Task: estimate the HSE06 hybrid DFT result for GaAlSTeSe [P1] (under biaxial strain of -1% in the (100) plane).
Answer: calculated VBM–CBM gap 2.87 eV